{"compound": "θ-Al2Cu", "space_group": "#140", "system": "manganese substituting for aluminum (MnAl)", "method": "DFT (PBEsol)", "remark": "not checked against measurements", "lowest principal value of the elastic dipole (positive if it expands the crystal) [eV]": -4.3, "middle principal value of the elastic dipole (positive if it expands the crystal) [eV]": -2.9, "highest principal value of the elastic dipole (positive if it expands the crystal) [eV]": -0.7}
{"compound": "gas-phase oxygen atom transfer reaction RuO4 + CO → RuO3 + CO2", "method": "r2SCAN-D4//ωB97X-D3(BJ)", "remark": "the same calculation in ωB97M-V missed its lab check on activation energies; spin-contaminated; a far lower saddle may exist", "activation enthalpy at 298 K (from separated reactants, singlet path) [kJ/mol]": 72.9}
{"compound": "heavily bromine-doped ZnO (P63mc, 6.25% of the oxygen replaced, 2.6×10²¹ dopant atoms/cm³)", "system": "periodic array of neutral dopants, at the undoped r2SCAN lattice, no spin-orbit coupling", "method": "HSE06 on r2SCAN geometries", "remark": "not checked against measurements", "number of free electrons per dopant": 1, "calculated band gap of the undoped host [eV]": 2.514}
{"compound": "Hf-substituted perovskite CaTiO3 (6 Hf on Ti sites per 8 formula units)", "system": "one quasi-random cell, stress-free, space group P1, pseudocubic axes a ≤ b ≤ c", "method": "DFT (PBEsol)", "remark": "not checked against measurements; the cell is polar, so this may be a frozen ferroelectric's response; includes local shifts around the defects", "ionic polarization from formal charges [μC/cm²]": 5.6}